Simulation summary

LAK on r2SCAN geometries predicts that a Zn atom (bonded to 4 O; to 5 O without the defect; 2.04 Å from the defect) at an O vacancy (charge +2; the missing O was bonded to 2 Ga and 1 Zn; nearest metals Ga at 1.9 Å, Zn at 2.0 Å, Ga at 2.7 Å, Ga at 3.3 Å and Zn at 3.4 Å) in a-GaZnO (Ga:Zn = 1:1) (remark: such values missed their lab check; a learned potential made the glass) has a quadrupole coupling C_Q of ⁶⁷Zn of 40.1 MHz.
r2SCAN meta-GGA gives a Zn atom (bonded to 3 O at 1.88 to 1.90 Å) in a-GaZnO (Ga:Zn = 1:5) (defect-free, quenched sample 4) (remark: such values missed their lab check; a learned potential made the glass) a quadrupole coupling C_Q of ⁶⁷Zn of 56.8 MHz and a field-gradient asymmetry η of 0.14.
LAK on r2SCAN geometries gives a Zn atom (neighbours O at 1.92, 2.12 and 2.13 Å; H at 1.72 Å; nearest metal Zn at 2.97 Å; 1.72 Å from the defect) at an O vacancy with one H 4.3 Å away (charge -1; as H on metal; the missing O was bonded to 2 In and 2 Zn; the metals nearest to the vacant site are In at 1.7 Å, Zn at 1.9 Å, Zn at 2.0 Å, Zn at 2.6 Å and Zn at 3.3 Å) in a-InGaZnO (In:Ga:Zn = 1:1:2) (remark: such values missed their lab check; a learned potential made the glass; it may ionize in a larger cell; metals trap two of the electrons, and in HSE06 such forms are almost never as stable as charge +1; includes a lasting rearrangement of the glass) a quadrupole coupling C_Q of ⁶⁷Zn of -24.0 MHz and a field-gradient asymmetry η of 0.26.
HSE06 on r2SCAN geometries gives a Zn atom (bonded to 4 O; 3.69 Å from the defect) at an O vacancy (charge +2; the missing O was bonded to 4 In; nearest metals In at 2.4 Å, In at 2.4 Å, In at 2.5 Å, In at 2.6 Å and Zn at 3.7 Å) in a-InZnO (In:Zn = 5:1) (remark: such values missed their lab check; a learned potential made the glass; the sign means little, as η is near 1) a quadrupole coupling C_Q of ⁶⁷Zn of 15.8 MHz.
LAK on r2SCAN geometries predicts that a Zn atom (bonded to 4 O; 3.60 Å from the defect) at an O vacancy (charge 0; the missing O was bonded to 3 In; nearest metals In at 1.8 Å, In at 2.0 Å, In at 2.5 Å, Zn at 3.4 Å and Ga at 3.5 Å) in amorphous In-Ga-Zn oxide (In:Ga:Zn = 2:3:1) (remark: such values missed their lab check; a learned potential made the glass) has a quadrupole coupling C_Q of ⁶⁷Zn of 17.7 MHz.
LAK on r2SCAN geometries predicts that a Zn atom (bonded to 3 O; 3.34 Å from the defect) at interstitial H (charge +1; as a hydroxyl; nearest metals Zn at 2.4 Å, Zn at 2.4 Å, Zn at 2.6 Å, In at 2.6 Å and In at 2.9 Å) in a-InZnO (In:Zn = 1:3) (remark: such values missed their lab check; a learned potential made the glass) has a quadrupole coupling C_Q of ⁶⁷Zn of 54.3 MHz.
HSE06 on r2SCAN geometries gives a Zn atom (neighbours O at 1.87, 1.96, 2.04, 2.07 and 2.45 Å; nearest metal Zn at 2.74 Å; 3.59 Å from the defect) at interstitial H (charge +1; as a hydroxyl; nearest metals Zn at 2.2 Å, Zn at 2.3 Å, Zn at 2.4 Å, Zn at 2.5 Å and Zn at 2.6 Å) in a-InZnO (In:Zn = 1:5) (remark: such values missed their lab check; a learned potential made the glass) a quadrupole coupling C_Q of ⁶⁷Zn of -29.0 MHz and a field-gradient asymmetry η of 0.12.
r2SCAN meta-GGA gives a Zn atom (bonded to 4 O at 1.91 to 2.09 Å) in amorphous Ga-Zn oxide (Ga:Zn = 2:1) (defect-free, quenched sample 8) (remark: such values missed their lab check; a learned potential made the glass) a quadrupole coupling C_Q of ⁶⁷Zn of 31.6 MHz and a field-gradient asymmetry η of 0.15.
r2SCAN meta-GGA predicts that a Zn atom (bonded to 4 O at 1.91 to 2.02 Å) in a-InGaZnO (In:Ga:Zn = 1:1:4) (defect-free, quenched sample 6) (remark: such values missed their lab check; a learned potential made the glass; the sign means little, as η is near 1) has a quadrupole coupling C_Q of ⁶⁷Zn of -19.4 MHz and a field-gradient asymmetry η of 0.91.
LAK on r2SCAN geometries predicts that a Zn atom (bonded to 4 O; 2.53 Å from the defect) at an O vacancy (charge +2; the missing O was bonded to 5 Zn; nearest metals Zn at 2.0 Å, Zn at 2.1 Å, Zn at 2.1 Å, Zn at 2.5 Å and Zn at 2.5 Å) in a-InZnO (In:Zn = 1:2) (remark: such values missed their lab check; a learned potential made the glass; includes a lasting rearrangement of the glass; the sign means little, as η is near 1) has a quadrupole coupling C_Q of ⁶⁷Zn of 30.6 MHz.
HSE06 on r2SCAN geometries gives a Zn atom (bonded to 4 O; to 5 O without the defect; 2.28 Å from the defect) at an O vacancy holding two H (charge +2; as one H on metal and a hydroxyl; the missing O was bonded to 3 In and 1 Zn; nearest metals In at 2.0 Å, Zn at 2.3 Å, In at 2.4 Å, In at 2.8 Å and Zn at 2.8 Å) in a-InGaZnO (In:Ga:Zn = 2:1:3) (remark: such values missed their lab check; a learned potential made the glass) a quadrupole coupling C_Q of ⁶⁷Zn of -20.7 MHz.
r2SCAN meta-GGA predicts that a Zn atom (bonded to 5 O at 2.00 to 2.07 Å) in a-InGaZnO (In:Ga:Zn = 10:1:1) (defect-free, quenched sample 5) (remark: such values missed their lab check; a learned potential made the glass) has a quadrupole coupling C_Q of ⁶⁷Zn of 14.2 MHz and a field-gradient asymmetry η of 0.25.
r2SCAN meta-GGA gives a Zn atom (bonded to 4 O at 1.93 to 1.98 Å) (the higher in coupling of 2 such) in a-InGaZnO (In:Ga:Zn = 1:2:1) (defect-free, quenched sample 7) (remark: such values missed their lab check; a learned potential made the glass) a quadrupole coupling C_Q of ⁶⁷Zn of 10.3 MHz and a field-gradient asymmetry η of 0.58.
r2SCAN meta-GGA predicts that a Zn atom (bonded to 5 O; 3.13 Å from the defect) at an O vacancy holding two H (charge +2; as one H on metal and a hydroxyl; the missing O was bonded to 4 In; nearest metals In at 2.1 Å, In at 2.3 Å, In at 2.5 Å, In at 2.6 Å and Ga at 3.3 Å) in a-InGaZnO (In:Ga:Zn = 4:1:1) (remark: such values missed their lab check; a learned potential made the glass) has a quadrupole coupling C_Q of ⁶⁷Zn of -17.5 MHz and a field-gradient asymmetry η of 0.31.
r2SCAN meta-GGA gives a Zn atom (bonded to 4 O; 3.35 Å from the defect) at interstitial H (charge +1; as a hydroxyl; nearest metals Ga at 2.4 Å, In at 2.6 Å, Zn at 2.9 Å, In at 3.1 Å and In at 3.2 Å) in amorphous In-Ga-Zn oxide (In:Ga:Zn = 5:1:6) (remark: such values missed their lab check; a learned potential made the glass) a quadrupole coupling C_Q of ⁶⁷Zn of -18.2 MHz and a field-gradient asymmetry η of 0.76.
LAK on r2SCAN geometries gives a Zn atom (bonded to 5 O; 3.14 Å from the defect) at interstitial H (charge -1; as H on metal; nearest metals Zn at 1.6 Å, Zn at 1.7 Å, Zn at 2.3 Å, Zn at 2.5 Å and Ga at 2.9 Å) in a-GaZnO (Ga:Zn = 1:2) (remark: such values missed their lab check; a learned potential made the glass; usually not the lowest form at this charge) a quadrupole coupling C_Q of ⁶⁷Zn of 15.1 MHz.